DFT results

non-crystalline InGaZnO$_{4}$, O atom (bonded to 1 In, 1 Ga and 2 Zn; 3.25 Å from the defect) at an O vacancy (charge +2; the missing O was bonded to 1 In and 2 Zn; nearest metals In at 2.2 Å, Zn at 2.4 Å, Zn at 2.5 Å, Ga at 2.7 Å and Ga at 2.8 Å) by HSE06 on r2SCAN geometries (remark: such values missed their lab check; a learned potential made the glass) → quadrupole coupling C_Q of ¹⁷O -1.77 MHz
amorphous In-Ga-Zn oxide (In:Ga:Zn = 3:1:2), O atom (of a hydroxyl; neighbours In at 2.15 Å (which has 6 O), In at 2.17 Å (6 O), Zn at 2.25 Å (5 O); H at 0.970 Å; 0.97 Å from the defect) at interstitial H (charge -1; as a hydroxyl; nearest metals In at 2.6 Å, In at 2.6 Å, Ga at 2.7 Å, Zn at 2.8 Å and In at 3.1 Å) by r2SCAN (remark: such values missed their lab check; a learned potential made the glass; it may ionize in a larger cell; metals trap two of the electrons, and in HSE06 such forms are almost never as stable as charge +1) → quadrupole coupling C_Q of ¹⁷O -5.37 MHz, field-gradient asymmetry η 0.74
non-crystalline In–Ga–Zn oxide with [In]:[Ga]:[Zn] = 1:1:4, O atom (bonded to 1 Ga and 3 Zn; 3.41 Å from the defect) at an O vacancy holding two H (charge +2; as one H on metal and a hydroxyl; the missing O was bonded to 1 Ga and 2 Zn; nearest metals Ga at 1.8 Å, Zn at 1.9 Å, Zn at 2.9 Å, Ga at 3.3 Å and Zn at 3.4 Å) by HSE06 on r2SCAN geometries (remark: such values missed their lab check; a learned potential made the glass) → quadrupole coupling C_Q of ¹⁷O 3.58 MHz
non-crystalline In–Ga–Zn oxide with [In]:[Ga]:[Zn] = 4:2:3, O atom (bonded to 1 In and 2 Ga; 3.71 Å from the defect) at interstitial H (charge -1; as a hydroxyl; nearest metals Zn at 2.3 Å, Ga at 2.5 Å, Zn at 2.6 Å, In at 2.8 Å and Zn at 2.9 Å) by HSE06 on r2SCAN geometries (remark: such values missed their lab check; a learned potential made the glass; it may ionize in a larger cell; metals trap two of the electrons, and in HSE06 such forms are almost never as stable as charge +1; includes a lasting rearrangement of the glass) → quadrupole coupling C_Q of ¹⁷O 4.80 MHz
non-crystalline In–Ga–Zn oxide with [In]:[Ga]:[Zn] = 3:2:1, O atom (bonded to 3 In and 1 Zn; 2.99 Å from the defect) at an O vacancy (charge 0; the missing O was bonded to 2 In and 1 Ga; nearest metals In at 1.7 Å, In at 1.8 Å, Ga at 2.4 Å, In at 3.0 Å and Ga at 3.4 Å) by r2SCAN (remark: such values missed their lab check; a learned potential made the glass) → quadrupole coupling C_Q of ¹⁷O 2.37 MHz, field-gradient asymmetry η 0.41